Calculated properties

crystal; symmetry; case; functional; remark; result
H_i in amorphous SnO2; -; N = 156 atoms, sample 4; DFT-HSE06; "a learned potential made the glass; not checked against measurements; the RPA puts such levels lower in energy"; "position of the (+1/-1) defect level below the bottom of the conduction band (energetically most favourable site for each charge, hydride centres only at -1) -1.20 eV; CTL (+1/-1) depth from the CBM, most stable site at each charge -0.57 eV"
reaction Ni(CH3C(O)CHC(CH2)O)* → Ni* + CH3C(O)CHC(CH2)O* on Ni/Si-terminated NiSi(010) (axes b < a < c); -; -; r2SCAN+rVV10//rev-vdW-DF2; the same calculation in rev-vdW-DF2 missed its lab check; barrier height from the adsorbed reactant to the transition state 0.30 eV
cubic intermetallic OsAl; #221; vacancy-mediated manganese diffusion, Al-site substitutional–vacancy pair, vacancy also on the Al site; optB86b-vdW on r2SCAN geometries; "not checked against measurements; activation energies built on it missed their lab check"; "3D migration barrier 4.62 eV; energy of the highest solute–vacancy exchange transition state above the lowest-energy solute–vacancy pair 4.62 eV"
decomposition Al(CH3)3Cl* → Al(CH3)2Cl* + CH3* on CuAl(001) in its η2 phase (Al/Cu-terminated, axes b < c < a); -; -; r2SCAN+rVV10//rev-vdW-DF2; "the same calculation in rev-vdW-DF2 missed its lab check; further bonds break past the saddle"; barrier height from the adsorbed reactant to the transition state 0.09 eV
Pb2ZrTiO6; R3m; Nb on Pb's site, on the 3a site with 9 O neighbours at a mean 2.77 Å, in the growth that favours it most, with chemical potentials relative to the elements of -4.46 eV for Nb and 0 eV for Pb; r2SCAN with HSE06 band edges; "a lower state may be missing; not checked against measurements"; "energy of formation for net charge +3 with the electron chemical potential at the VBM -3.61 eV; energy of formation for net charge +2 with the electron chemical potential at the VBM -1.11 eV; energy of formation for net charge +1 with the electron chemical potential at the VBM 1.86 eV; energy of formation for net charge 0 with the electron chemical potential at the VBM 5.09 eV; formation energy for EF in the middle of the band gap 2.21 eV"
reaction HCl* → Cl* + H* on Al-terminated D023-ZrAl3(110); -; -; rev-vdW-DF2; this method missed its lab check; "barrier height from the adsorbed reactant to the transition state 0.07 eV; TS energy vs. gas-phase reactant -0.19 eV"
a shorted capacitor of polar (Pca21) Hf0.5Zr0.5O2 (001) on Ti-ended TiN(111) and under Al(111); -; 8 cation planes thick, ordered alloy, rock-salt TiN and fcc Al strained to fit the film, abrupt single-domain model, polarization counted from cubic fluorite, polarized toward the top interface, at the interface that the polarization points toward; r2SCAN+rVV10; "not checked against measurements; the top electrode is strained by up to 6.9%; an electrode reconstructed"; "interlayer spacing between the last cation layer of the film and the first electrode layer 2.41 Å; buckling Δz of the first electrode plane 0.27 Å; Q_Bader/A of the electrode's nearer half 1.44 e/nm²; mean Bader charge on the outermost oxygen atoms of the film -1.47 e; maximum height of the film's O atoms above its outermost cation plane 0.44 Å"
polar orthorhombic (Pca21) ZrO2 with In on 6.25% of the cation sites and compensating vacancies on 1.56% of the O sites; -; (001) film at -2% biaxial strain, one quasi-random Zr30In2O63 cell, uniform polarization reversal through the tetragonal structure; DFT (LDA); "the same calculation in r2SCAN+rVV10 missed its lab check; real films switch at far lower fields"; "forward-switching intrinsic Ec, from the steepest gradient of the energy–polarization path 9.5 MV/cm; ideal coercive field from the steepest point of the switching energy profile, backward 9.2 MV/cm"
hexagonal zirconium boride ZrB2; #191; F bound to the Zr vacancy, F coordinated by 1 B, vacancy formation energy included, F referenced to F2 gas and removed Zr to elemental Zr; PBEsol on rescaled r2SCAN geometries; not checked against measurements; "dissolution energy neglecting zero-point vibrations 5.30 eV; dissolution energy with r2SCAN zero-point correction 5.34 eV"
a-HfO2-coated a-InGaZnO4; -; "O atom (bonded to 1 O at 1.30 Å and 2 Hf at 2.39 to 2.72 Å; bonded to the added O; 3.2 Å into the amorphous HfO2 from the interface) at interstitial O (charge +1; spin moment 1 μB; 4.2 Å into the amorphous HfO2 from the interface) in a stack"; DFT-HSE06; "one small model of the interface; includes a wider rearrangement of the stack; atoms move off their sites"; ground-state IAO charge of O -0.18 e
H-covered Si(001)-2×1; -; "band of the rock of BH2 bonded to Ge and Si (mixed with the bend of SiH bonded to three Si; one mode per cell) at the reacting site after the step BH3(g) + H* → BH2* + H2(g) (at a surface Ge atom next to Si), 2.4 nm² cell"; rev-vdW-DF2; "not checked against measurements; the product may have lower forms"; IR band intensity per simulation cell (electric field along the surface normal) 0.2 km/mol
the reaction Ir(acac)2* + O* → Ir(acac)* + CH3C(O)2CHC(CH3)O* on Ir(100); -; acac: acetylacetonate; r2SCAN+rVV10//rev-vdW-DF2; "the same calculation in rev-vdW-DF2 missed its lab check; the saddle is only one stage's, and another may be higher; the barrier may be too low, as DFT didn't follow the whole path; the barrier may be far too high, as the path may not begin at the reactant's lowest pose; DFT didn't follow the whole path; the saddle is mainly another motion than the bond's breaking"; reaction barrier referenced to the separately adsorbed reactants 1.29 eV
V_O with added H near the a-HfO2/a-Al2O3 interface; -; depth in a-Al2O3 = 1.9 Å, relative to interface 1; DFT-r2SCAN; "one site in one model; not checked against measurements"; binding energy (positive if bound) relative to interstitial H 4.6 Å into the amorphous Al2O3, Fermi level at the CBM of amorphous HfO2 -0.50 eV
amorphous In-Ga-O with In:Ga = 1:5; -; "O atom (bonded to 3 Ga; 2.69 Å from the defect) at interstitial H (charge -1; as a hydroxyl; nearest metals Ga at 2.2 Å, Ga at 2.3 Å, Ga at 2.3 Å, Ga at 2.6 Å and Ga at 2.7 Å)"; HSE06 on r2SCAN geometries; "such values missed their lab check; a learned potential made the glass; metals trap two of the electrons, and in HSE06 such forms are almost never as stable as charge +1; includes a lasting rearrangement of the glass"; ¹⁷O C_Q 6.04 MHz
clean anatase TiO2(101); -; "surface Ti atom (bonded to 5 O, and to F of the adsorbate; 0.9 Å below the adsorbate-free surface's top heavy atom) beside intact adsorbed octafluorocyclobutane, at a coverage of 0.86/nm²"; r2SCAN ΔSCF on r2SCAN+rVV10 geometries; "its lab check passed, but had no case like this; its calibration, in a metal, may not carry over; less sure for a transition metal in a compound"; Ti 2p3/2 core-level binding energy (CLBE, from the surface's pre-adsorption vacuum level, aligned to one measured peak) 463.32 eV
hexagonal tantalum nitride Ta5N6; #193; manganese at an interstitial site (Mn_i); DFT-r2SCAN; "not checked against measurements; the ideal crystal is unstable in this method; a structure wasn't relaxed in its final electronic state; the lone guest isn't fully relaxed"; Mn defect formation energy (reference: elemental bulk Mn) 1.48 eV
monoclinic HfO2; -; nitrogen-scandium pair (N_O–Sc_Hf), charge +1, spin 1/2, on the O site with 3 Hf at a mean 2.08 Å, about C1 symmetry, nucleus: Hf with 6 O at 2.05 to 2.24 Å and 1 N at 2.22 Å, 2.22 Å from the atom with the most spin; DD-PBE0 on HSE06 geometries; -; integrated spin magnetization in the atom's Voronoi volume -0.004 electrons
Si(NH2)3-NH2 + HF reaction in water (Si–N bond breaking, silicon nitride cluster model); -; +1 explicit H2O, [etchant] = 1 M, associative route; r2SCAN-D4/SMD//B3LYP-D4; "this method missed its lab check; the change with temperature is unreliable; ωB97M-V's Si-N barriers are far below those from measured etch rates"; log10 of the per-bond transition state theory rate in s⁻¹ at 80 °C in 1 M etchant 10.3
5-layer stack of H-MoTe2 in AbA BcB CaC BcB AbA stacking; -; stacking notation starts at the bottom, capitals mark anions; r2SCAN+rVV10; not checked against measurements; computed E_gap 0.99 eV
gaseous Si(OH)3(OMe); -; name: trihydroxy(methoxy)silane; G0W0@ωB97X-D3(BJ)//ωB97X-D3(BJ); -; "vertical ionization energy from occupied level 7 (counted from the HOMO, degenerate levels as one) 15.8 eV; vertical ionization energy from occupied level 8 (counted from the HOMO, degenerate levels as one) 16.8 eV; vertical ionization energy from occupied level 9 (counted from the HOMO, degenerate levels as one) 18.1 eV; vertical ionization energy from occupied level 10 (counted from the HOMO, degenerate levels as one) 19.6 eV"
polar o-phase (Pca21) Hf0.5Zr0.5O2 (001) layer between two grounded Ni (001) contacts; -; thickness 10 cation planes, ordered alloy, fcc Ni electrodes strained onto the film, abrupt single-domain, P with respect to cubic fluorite, at the electrode the polarization points toward; r2SCAN+rVV10; not checked against measurements; "areal number density of film O to electrode Ni contacts 9.5 per nm²; closest O(film)···Ni(electrode) contact 1.97 Å; average O(film)–Ni(electrode) contact distance 2.02 Å; areal number density of film Hf to electrode Ni contacts 13.3 per nm²; closest Hf(film)···Ni(electrode) contact 2.55 Å; average Hf(film)–Ni(electrode) contact distance 2.86 Å"
reaction cyclo[CCHCHCHCH]* → cyclo[CCCHCHCH]* + H* on Mo/N-terminated β-Mo2N(001); -; -; optB88-vdW//rev-vdW-DF2; not checked against measurements; ΔEr (each adsorbed species calculated separately) -0.03 eV
α-quartz germania; P3_121, No. 152; gadolinium at the germanium position; DFT-HSE06; not checked against measurements; lower limit of the stable charge states -1 e
interstitial oxygen close to the interface of o-HfO2(100) with amorphous SiO2; -; amorphous SiO2 layer, 1.2 Å away from interface 1, bonded to 2 oxygen when the charge is +2, and to 1 hafnium and 1 silicon when it is -2; DFT-HSE06; "one site in one model; a metastable level; not converged with the cell's size; this method missed its lab check"; "E(-1/-2) − Ev, orthorhombic HfO2 2.25 eV; (-1/-2) charge transition level relative to the o-HfO2 CBM, measured downward 3.78 eV; thermodynamic charge-state transition energy (-1/-2) measured from the valence band top of amorphous SiO2 2.79 eV; EC − Et (-1/-2, a-SiO2) 4.68 eV"